Calculated properties

We ran rev-vdW-DF2 on an adsorbed copper cluster of 4 atoms on clean monoclinic WO3(001) (lowest form found, unreacted with the surface) (remark: the same calculation in r2SCAN+rVV10 missed its lab check; the flat form isn't level) and found that its per-atom dissociation energy of the supported cluster into isolated adatoms is -0.39 eV, its dissociation energy for loss of one atom as an isolated adatom is -0.40 eV, its energy per atom relative to the bulk metal is 0.85 eV, its binding energy per atom relative to free atoms (positive = bound) is 2.75 eV and its fragmentation energy into adsorbed clusters of 2 and 2 atoms is 0.27 eV. When a 3-atom Pt nanocluster on a bare rutile TiO2(110) support (lowest form found, unreacted with the surface) is calculated with rev-vdW-DF2 (remark: the same calculation in r2SCAN+rVV10 missed its lab check; depends on the slab's thickness), the per-atom dissociation energy of the supported cluster into isolated adatoms is 1.28 eV, the dissociation energy for loss of one atom as an isolated adatom is 2.54 eV and the energy per atom relative to the bulk metal is 2.09 eV. When a 3-atom zinc nucleus on the surface of monolayer WS2 (lowest form found, unreacted with the surface) is calculated with r2SCAN+rVV10 (remark: this method missed its lab check), the per-atom dissociation energy of the supported cluster into isolated adatoms is 0.26 eV, the dissociation energy for loss of one atom as an isolated adatom is 0.57 eV, the energy per atom relative to the bulk metal is 1.26 eV and the binding energy per atom relative to free atoms (positive = bound) is 0.43 eV. We ran RPBE on a cluster of 2 iridium atoms on the tungsten (110) surface with half a monolayer of oxygen ordered (2×1) in threefold hollow sites (lowest form found, including any reaction with the surface) (remark: the same calculation in r2SCAN+rVV10 missed its lab check; it reacts with the surface, and a lower structure may well be missing) and found that its per-atom dissociation energy of the supported cluster into isolated adatoms is 0.02 eV, its energy per atom relative to the bulk metal is 0.47 eV and its binding energy per atom relative to free atoms (positive = bound) is 6.06 eV. We ran rev-vdW-DF2 on Fe ad-cluster of 3 atoms on Si(111) with full H termination, one H to each top Si atom (lowest form found, including any reaction with the surface) (remark: the same calculation in r2SCAN+rVV10 missed its lab check; an atom lies within the surface; the lowest form lies wholly beneath the top layer; it reacts with the surface, and a lower structure may well be missing) and found that its per-atom dissociation energy of the supported cluster into isolated adatoms is 0.27 eV, its energy per atom relative to the bulk metal is 1.43 eV and its binding energy per atom relative to free atoms (positive = bound) is 3.61 eV. When Mg_2 on NH-terminated TiN(111), NH filling every site of the next N layer (lowest form found, unreacted with the surface) is calculated with r2SCAN+rVV10 (remark: this method missed its lab check; an idealized termination), the per-atom dissociation energy of the supported cluster into isolated adatoms is 0.04 eV, the dissociation energy for loss of one atom as an isolated adatom is 0.08 eV, the energy per atom relative to the bulk metal is 0.11 eV and the binding energy per atom relative to free atoms (positive = bound) is 1.71 eV. When a 5-atom Ti cluster on bare RuAl(110) (lowest form found, unreacted with the surface) is calculated with r2SCAN+rVV10 (remark: this method missed its lab check; the program warned about an electronic state; the slab's magnetism may be an artefact), the per-atom dissociation energy of the supported cluster into isolated adatoms is -0.22 eV, the dissociation energy for loss of one atom as an isolated adatom is -0.06 eV, the energy per atom relative to the bulk metal is -0.51 eV, the binding energy per atom relative to free atoms (positive = bound) is 5.38 eV and the fragmentation energy into adsorbed clusters of 3 and 2 atoms is -0.31 eV. When a supported Sn_3 cluster on SiC(0001) (4H polytype, one terminal H on every top Si site) (lowest form found, unreacted with the surface) is calculated with rev-vdW-DF2 (remark: the same calculation in r2SCAN+rVV10 missed its lab check), the per-atom dissociation energy of the supported cluster into isolated adatoms is 1.51 eV and the dissociation energy for loss of one atom as an isolated adatom is 2.54 eV. When Al_6 cluster on the clean RuO2(110) surface (lowest form found, unreacted with the surface) is calculated with RPBE (remark: the same calculation in r2SCAN+rVV10 missed its lab check; a larger cell may hold a lower, longer shape; rests on an intact structure that is metastable against reacting with the surface; the slab's magnetism may be an artefact), the per-atom dissociation energy of the supported cluster into isolated adatoms is 0.06 eV, the dissociation energy for loss of one atom as an isolated adatom is -0.32 eV, the energy per atom relative to the bulk metal is -0.82 eV, the binding energy per atom relative to free atoms (positive = bound) is 3.97 eV, the fragmentation energy into adsorbed clusters of 4 and 2 atoms is -0.62 eV and the fragmentation energy into adsorbed clusters of 3 and 3 atoms is 0.37 eV. When a 4-atom Mn cluster on clean beta-phase Si3N4(0001) (lowest form found, unreacted with the surface) is calculated with r2SCAN+rVV10 (remark: this method missed its lab check; its magnetic state differs between methods; the surface is metastable, as it has a lower form; the flat form isn't level), the per-atom dissociation energy of the supported cluster into isolated adatoms is -0.54 eV, the binding energy per atom relative to free atoms (positive = bound) is 3.95 eV and the fragmentation energy into adsorbed clusters of 2 and 2 atoms is 0.58 eV. When a cluster of 3 ruthenium atoms on the bare (001) face of C54 TiSi2 (lowest form found, including any reaction with the surface) is calculated with RPBE (remark: the same calculation in r2SCAN+rVV10 missed its lab check; may include a change of the surface itself; it reacts with the surface, and a lower structure may well be missing; the thin slab distorts; the surface is metastable, as it has a lower form), the per-atom dissociation energy of the supported cluster into isolated adatoms is 0.25 eV, the energy per atom relative to the bulk metal is -1.18 eV and the binding energy per atom relative to free atoms (positive = bound) is 7.16 eV. We ran rev-vdW-DF2 on Mo_3 cluster on the clean GaAs(110) surface (lowest form found, including any reaction with the surface) (remark: the same calculation in r2SCAN+rVV10 missed its lab check; may include a change of the surface itself; an atom lies within the surface; it reacts with the surface, and a lower structure may well be missing) and found that its per-atom dissociation energy of the supported cluster into isolated adatoms is 0.76 eV. When Al_3 on unpassivated Ge(100) p(2×2) (buckled-dimer reconstruction) (lowest form found, unreacted with the surface) is calculated with DFT (PBEsol) (remark: the same calculation in r2SCAN+rVV10 missed its lab check; may include a change of the surface itself; the intact adatom is only metastable), the per-atom dissociation energy of the supported cluster into isolated adatoms is 0.55 eV and the dissociation energy for loss of one atom as an isolated adatom is 0.47 eV. We ran DFT (PBEsol) on a 1T-PtSe2-monolayer-supported Zn3 cluster (lowest form found, unreacted with the surface) (remark: the same calculation in r2SCAN+rVV10 missed its lab check) and found that its per-atom dissociation energy of the supported cluster into isolated adatoms is 0.18 eV, its dissociation energy for loss of one atom as an isolated adatom is 0.31 eV, its energy per atom relative to the bulk metal is 1.04 eV and its binding energy per atom relative to free atoms (positive = bound) is 0.54 eV. We ran DFT (PBEsol) on Fe_3 cluster on the clean GaN(10-10) surface (lowest form found, unreacted with the surface) (remark: the same calculation in r2SCAN+rVV10 missed its lab check; the intact adatom is only metastable; a cluster changed between flat and heaped in this method) and found that its per-atom dissociation energy of the supported cluster into isolated adatoms is 1.06 eV and its dissociation energy for loss of one atom as an isolated adatom is 1.44 eV. When In_6 cluster on clean Si-Co-Si-trilayer-terminated CoSi2(111) (lowest form found, unreacted with the surface) is calculated with RPBE (remark: the same calculation in r2SCAN+rVV10 missed its lab check; a larger cell may hold a lower, longer shape), the per-atom dissociation energy of the supported cluster into isolated adatoms is -0.40 eV, the dissociation energy for loss of one atom as an isolated adatom is -0.94 eV, the binding energy per atom relative to free atoms (positive = bound) is 2.26 eV, the fragmentation energy into adsorbed clusters of 4 and 2 atoms is -1.91 eV and the fragmentation energy into adsorbed clusters of 3 and 3 atoms is -1.95 eV. We ran DFT (PBEsol) on adsorbed Nb cluster of size n = 5 on Ir(111) (lowest form found, unreacted with the surface) (remark: the same calculation in r2SCAN+rVV10 missed its lab check) and found that its per-atom dissociation energy of the supported cluster into isolated adatoms is -0.27 eV, its dissociation energy for loss of one atom as an isolated adatom is -0.15 eV, its energy per atom relative to the bulk metal is 0.19 eV and its fragmentation energy into adsorbed clusters of 3 and 2 atoms is 0.04 eV. When a 6-atom Bi cluster on hydroxylated monoclinic HfO2(-111), with 2.3 terminal OH and 2.3 bridging OH per nm² (lowest form found, unreacted with the surface) is calculated with DFT (PBEsol) (remark: the same calculation in r2SCAN+rVV10 missed its lab check), the per-atom dissociation energy of the supported cluster into isolated adatoms is 1.76 eV, the dissociation energy for loss of one atom as an isolated adatom is 2.22 eV, the binding energy per atom relative to free atoms (positive = bound) is 2.48 eV, the fragmentation energy into adsorbed clusters of 4 and 2 atoms is 1.00 eV and the fragmentation energy into adsorbed clusters of 3 and 3 atoms is 2.03 eV. When Bi_5 cluster on the clean InP(110) surface (lowest form found, unreacted with the surface) is calculated with r2SCAN+rVV10 (remark: this method missed its lab check; may include a change of the surface itself), the per-atom dissociation energy of the supported cluster into isolated adatoms is 0.67 eV, the dissociation energy for loss of one atom as an isolated adatom is 0.41 eV, the binding energy per atom relative to free atoms (positive = bound) is 2.53 eV and the fragmentation energy into adsorbed clusters of 3 and 2 atoms is 1.39 eV. When a 6-atom Sb cluster on bare ZrN(100) (lowest form found, unreacted with the surface) is calculated with RPBE (remark: the same calculation in r2SCAN+rVV10 missed its lab check; the program warned about an electronic state), the per-atom dissociation energy of the supported cluster into isolated adatoms is 0.03 eV, the dissociation energy for loss of one atom as an isolated adatom is -0.10 eV, the binding energy per atom relative to free atoms (positive = bound) is 2.61 eV, the fragmentation energy into adsorbed clusters of 4 and 2 atoms is -0.22 eV and the fragmentation energy into adsorbed clusters of 3 and 3 atoms is -0.04 eV. When Rh_2 cluster on the bare (0001) surface of hexagonal La2O3 (lowest form found, unreacted with the surface) is calculated with DFT (PBEsol) (remark: the same calculation in r2SCAN+rVV10 missed its lab check), the per-atom dissociation energy of the supported cluster into isolated adatoms is 0.48 eV, the dissociation energy for loss of one atom as an isolated adatom is 0.95 eV, the energy per atom relative to the bulk metal is 3.09 eV and the binding energy per atom relative to free atoms (positive = bound) is 3.58 eV. When a 3-atom Re cluster on α-cristobalite SiO2(101) at 4.9 F nm⁻² (lowest form found, unreacted with the surface) is calculated with r2SCAN+rVV10 (remark: this method missed its lab check; rests on an intact structure that is metastable against reacting with the surface), the per-atom dissociation energy of the supported cluster into isolated adatoms is 2.33 eV, the energy per atom relative to the bulk metal is 5.45 eV and the binding energy per atom relative to free atoms (positive = bound) is 2.51 eV. We ran HSE06+D3(BJ)//r2SCAN+rVV10 on a 4-atom Mo cluster on monolayer 1T-SnS2 (lowest form found, unreacted with the surface) (remark: the same calculation in r2SCAN+rVV10 missed its lab check; rests on an intact structure that is metastable against reacting with the surface) and found that its per-atom dissociation energy of the supported cluster into isolated adatoms is -0.42 eV. We ran r2SCAN+rVV10 on a supported Ta_3 cluster on the θ-TaN(0001) surface with a complete NH layer in the next N positions (lowest form found, including any reaction with the surface) (remark: this method missed its lab check; it reacts with the surface, and a lower structure may well be missing; the program warned about an electronic state; the slab's magnetism may be an artefact; an idealized termination) and found that its per-atom dissociation energy of the supported cluster into isolated adatoms is 0.24 eV and its energy per atom relative to the bulk metal is -0.67 eV.